Simulation summary

Q: What does DFT-r2SCAN give for tetragonal Cu2CrSnS4 in I-42m (remark: the magnetic order is undecided)?
A: The magnetization M is 0.50 Bohr magnetons per atom.

Q: What does optB86b-vdW give for hexagonal NbSeS in P63mc?
A: The magnetization M is 0.00 Bohr magnetons per atom.

Task: estimate the DFT-PBE result for BeC2N4H2 in I-4.
Answer: magnetization M 0.00 Bohr magnetons per atom

Q: What does r2SCAN+rVV10 give for Y2C electride in R-3m?
A: The magnetization M is 0.10 Bohr magnetons per atom.

Task: estimate the DFT-r2SCAN result for orthorhombic Ba2CdTe3 in Pnma.
Answer: magnetization M 0.00 Bohr magnetons per atom

Q: What does DFT-r2SCAN give for Ta2Ru5IrB in P4/nmm?
A: The magnetization M is 0.00 Bohr magnetons per atom.

Q: What does r2SCAN+U give for BaFeTeO6 in C2221 (remark: the magnetic order is undecided)?
A: The magnetization M is 0.44 Bohr magnetons per atom.

Task: estimate the r2SCAN+U result for Ba2CoTeO6 in Fm-3m.
Answer: magnetization M 0.00 Bohr magnetons per atom

Task: estimate the r2SCAN+U result for rhombohedral Hg2NiWO6 in R3.
Answer: magnetization M 0.10 Bohr magnetons per atom

Task: estimate the vdW-DF-cx result for monoclinic SrSnS2 in Pc.
Answer: magnetization M 0.00 Bohr magnetons per atom

Task: estimate the r2SCAN+U result for triclinic CrRuF7 in P-1.
Answer: magnetization M 0.00 Bohr magnetons per atom

Task: estimate the r2SCAN+U+rVV10 result for orthorhombic Mn12F23 in Cmmm (remark: the magnetic order is undecided).
Answer: magnetization M 0.00 Bohr magnetons per atom

Task: estimate the r2SCAN+rVV10 result for Cs2KP7 in Cm.
Answer: magnetization M 0.00 Bohr magnetons per atom

Q: What does DFT-r2SCAN give for rhombohedral TlIrSe2 in R-3m?
A: The magnetization M is 0.00 Bohr magnetons per atom.

Task: estimate the DFT-r2SCAN result for rhombohedral RbK(NO3)2 in R3m.
Answer: magnetization M 0.00 Bohr magnetons per atom

Q: What does DFT-r2SCAN give for hexagonal NiAl2 in P-62m?
A: The magnetization M is 0.00 Bohr magnetons per atom.